DFT results

With GGA-PBE, we obtain for Ga3Al3N4As2 (Cm) (remark: without LO-TO splitting) a highest zone-center phonon of 585 cm-1. With GGA-PBEsol, we obtain for L12 MnNi₃ a lattice constant a of 3.504 Å, a density of 8.913 g/cm³, a mean distance to the nearest neighbour of 2.478 Å, a shortest distance from Ni to its first shell of neighbours of 2.478 Å and a longest distance from Ni to its first shell of neighbours of 2.478 Å. As measured, MnNi3 (Pm-3m) has a = 3.58 Å (cP4).